DFT results

Au3 Cu2 Ge1 (P4/mmm), (110) facet, 6.6 Å thick film / HSE06 (remark: doubtful: it includes the strain energy of another functional's geometry) / surface energy per unit area 0.9 J m-2
Pd1 Rh2 Ru1 (R-3m), (10-10) facet, 7.7 Å thick film / PBEsol / surface energy per unit area 2.7 J m-2
Au3 Pt1 (P-6m2), (11-20) facet, 4.2 Å thick film / r²SCAN / surface energy per unit area 1.3 J m-2
La1 Si1 Zn1 (P-6m2), (11-20) facet, 16.7 Å thick film / PET-OMAD-S (machine-learned potential) / surface energy per unit area 1.1 J m-2
Mo2 Ru5 (R-3m), (11-20) facet, 6.7 Å thick film / LDA (remark: doubtful: it includes the strain energy of another functional's geometry) / surface energy per unit area 3.3 J m-2
CaSnO3 (Pnma), (100) surface, 11.4 Å film / rigid-ion Morse (force field) / surface energy per unit area 1.8 J m-2
Hf1 Nb2 Ta2 (R-3m), (11-20) facet, 11.7 Å thick film / HSE06 (remark: doubtful: it includes the strain energy of another functional's geometry) / surface energy per unit area 2.3 J m-2
Heusler ZrNi2Ga, (110) facet, 4.3 Å thick film / BEEF-vdW / surface energy per unit area 1.6 J m-2
CaNi2O5 (Pmmn), (100) surface, 7.2 Å film / HSE06 (remark: doubtful: it includes the strain energy of another functional's geometry) / surface energy per unit area 0.7 J m-2
Lu1 Pb2 (I4/mmm), (101) facet, 7.3 Å thick film / HSE06 (remark: doubtful: it includes the strain energy of another functional's geometry) / surface energy per unit area 0.7 J m-2
Ca1 Hf4 Zn5 (P4/mmm), (110) facet, 9.4 Å thick film / r2SCAN+SOC (remark: doubtful: it includes the strain energy of another functional's geometry) / surface energy per unit area 1.5 J m-2
Ag2 B1 Ba1 Se4 (I-42m), (100) facet, 10.2 Å thick film / PBEsol / surface energy per unit area 0.4 J m-2
Cd5S3Te2 (Imm2), (100) surface, 4.3 Å film / HSE06 / surface energy per unit area 0.2 J m-2
Ni2 Si2 Zr1 (P4/nmm), (100) facet, 3.8 Å thick film / r²SCAN / surface energy per unit area 2.0 J m-2
Al1 Cu3 La2 (P63/mmc), (10-10) facet, 9.6 Å thick film / HSE06 (remark: doubtful: it includes the strain energy of another functional's geometry) / surface energy per unit area 1.0 J m-2
Cd2 Hg1 O3 (R-3m), (11-20) facet, 5.1 Å thick film / r2SCAN+rVV10 / surface energy per unit area 1.0 J m-2